Compound & Space group & Case & Method & CBM depth below vacuum [eV] \\
\hline
lanthanum oxytelluride & I4/mmm & (101) slab, top layer La, then O, from the bulk band edges & DFT-HSE06 & 0.27 \\
Cu2CdSiTeS3 & Cm & (111) surface, ending in Cu over S, from the bulk band edges & DFT-HSE06 & 4.11 \\
sulvanite VCu3S4 & P-43m & (110) slab, top layer half a plane of Cu, then S, from the bulk band edges & DFT-HSE06 & 3.16 \\
Ba3Ge2B6O16 & P-1 & (001) slab, top layer O, then Ge, O, O and O, from the bulk band edges & DFT-HSE06 & 4.75 \\
Nb2MgS4 & Pnnm & (100) slab, top layer half a plane of MgNb2, then 2 S, 2 S, MgNb2 and 2 S, from the bulk band edges & DFT-r2SCAN & 3.44 \\
AlScMgO4 & R3m & (11-20) slab, top layer AlScMgO4, then AlScMgO4, from the bulk band edges & DFT-r2SCAN & 0.84 \\
Ag3TaTe4 & P-43m & (111) surface, ending in Ta over 4 Te, from the bulk band edges & DFT-HSE06 & 2.63 \\
YOF & P21/c & (100) surface, ending in F over Y, from the bulk band edges & DFT-HSE06 & 1.33 \\
Sc6WO12 & R-3 & (0001) surface, ending in 3 O over 3 O and 3 Sc, from the bulk band edges & DFT-HSE06 & 3.07 \\
Dion–Jacobson Nb2LaRbO7 & Imma & (010) slab, top layer half a plane of Rb, then O, from the bulk band edges & DFT-HSE06 & 2.09 \\
uranyl selenite & P2_1/m & (001) slab, top layer Se, then 2 O, from the bulk band edges & r2SCAN+rVV10 & 4.88 \\
Ba2InNbO6 & Fm-3m & (111) surface, ending in half a plane of In over BaO3, from the bulk band edges & DFT-r2SCAN & 0.43 \\
calcium hexafluorotitanate & Fm-3m & (100) slab, top layer F, then CaTiF4, from the bulk band edges & DFT-r2SCAN & 4.54 \\
BiNiTeO6 & P-31c & (0001) surface, ending in half a plane of Bi over 3 O, from the bulk band edges & DFT-r2SCAN & 4.32 \\
RbC2N7O6 & P-1 & (010) slab, top layer O, then O and N, from the bulk band edges & DFT-HSE06 & 4.14 \\
AsS2 & P21 & (10-1) surface, ending in S over S and As2S2, from the bulk band edges & r2SCAN+rVV10 & 4.34 \\